First-principles data

1. Zn5S4Se in Imm2, (100) surface, 3.8 Å film: PBE0@PBE computed band gap 4.63 eV
2. YbH2 (ytterbium dihydride) in Pnma, (001) surface, film 9.8 angstroms in thickness: hybrid DFT (HSE06) (remark: 4f levels left out) computed band gap 3.77 eV
3. K3SbSe4 in R3c: DFT (PBE) computed band gap 1.41 eV
4. AlIn3Mg2O8 in R-3m: optB88-vdW computed band gap 2.21 eV
5. Ge2ZrTiO8 in C222: hybrid DFT (HSE06) computed band gap 4.54 eV
6. TiNb2Al9 in C2/m, (100) surface, 20.4 Å film: DFT-LDA computed band gap 0.00 eV
7. LiBiO3 (lithium bismuthate) in R-3c, (11-20) surface, film 8.1 angstroms in thickness: DFT (PBEsol) computed band gap 0.23 eV; vs measured: bulk LiBiO3 (Pccn): optical gap = 1.63 eV (diffuse reflectance)
8. L12 PdFe3, (111) surface, film 6.5 angstroms in thickness: revPBE computed band gap 0.00 eV
9. GeO (germanium monoxide) in P4/nmm: HSE06@PBE computed band gap 1.52 eV
10. MoSe2, sheet: PW91 computed band gap 1.58 eV
11. SnZrS4, (110) surface slab, t_film ≈ 8 Å, surface ∥ parent {100}_cubic, outermost S → Te: DFT (PBE) computed band gap 0.31 eV
12. In4Te2SeS in Cm, atomically thin sheet, 1L: rev-vdW-DF2 computed band gap 0.90 eV
13. HfGa in P-6m2, (11-20) surface, 7.8 Å film: RPBE computed band gap 0.00 eV
14. Sn3GeSSe7 in Pm, sheet, 2 layers: DFT-LDA computed band gap 0.30 eV
15. ScGe2SbSe5 in P3m1, atomically thin sheet, 1L: hybrid DFT (HSE06) computed band gap 1.09 eV
16. Si2CGe in Pmn2_1: PW91 computed band gap 0.00 eV
17. InN in F-43m, (110) surface, 3.5 Å film: DFT (PBEsol) computed band gap 1.17 eV; vs measured: bulk InN (zincblende, F-43m): band gap = 0.61 eV (direct)
18. Na3I2Br in P-6m2, (11-20) surface, film 8.6 angstroms in thickness: hybrid DFT (HSE06) computed band gap 4.64 eV
19. GeBiSbTe4 in R3m: hybrid DFT (HSE06) computed band gap 0.42 eV; vs measured: GeBiSbTe4 (trigonal, R-3m): band gap = 0.2 eV
20. ZrBaO2 in R3m, (11-20) surface, film 7.5 angstroms in thickness: DFT (PBEsol) computed band gap 0.00 eV
21. SnGeSeTe in P4mm, (110) surface, film 8.9 angstroms in thickness: HSE06@PBE (remark: doubtful: the step to a band edge, which was taken from another method's bands, may not hold here) computed band gap 0.85 eV
22. VTiHfN3 in Imm2, (010) surface, film 4.4 angstroms in thickness: DFT (r2SCAN) computed band gap 0.00 eV
23. Ga3AlAs4 in Pm-3m: SCAN computed band gap 0.00 eV; vs measured: Ga0.75Al0.25As (alloy, F-43m): band gap = 1.81 eV (film, 300 K, direct, reflectivity)
24. Al2PSb in Cm: DFT (PBE) computed band gap 0.36 eV